DFT results

When Ni2PCl (space group P3m1) is calculated with PET-OMat-S (machine-learned potential), the volume is 16 Å³ per atom. When Sr₃HfSn₂O₉ (space group P4/mmm) is calculated with HSE06@PBE, the calculated energy band gap is 3.6 eV. We ran DFT-PBE on ordered Ta₀.₄Nb₀.₆P (space group R3̄m) and found that its density of states N(E) averaged over approximately EF ± 0.2 eV is 0.688 states/eV per atom. When PtNi₃Ge₄ (space group P2₁/m) is calculated with WC (remark: doubtful: it includes the strain energy of another functional's geometry), the formation energy from the elements is -0.4 eV atom⁻¹. We ran r²SCAN+rVV10+SOC on Sc3InGa2N6 (space group P3m1) (-2.4% biaxial strain in the (0001) plane) and found that its calculated direct band gap is 1.780 eV. We ran DFT-PBEsol on ordered Ga₀.₂₅Al₀.₇₅Sb₀.₅As₀.₅ (space group R3m) and found that its formation energy from the elements is -0.2 eV atom⁻¹. We ran PW91 on ordered Si₀.₅Sn₀.₅ (space group P3m1) and found that its calculated direct band gap is 0.287 eV. When a two-dimensional (2D) nanosheet of GeBiSbTe₄ is calculated with optB88-vdW (remark: doubtful), the CBM depth below vacuum is 5.1 eV.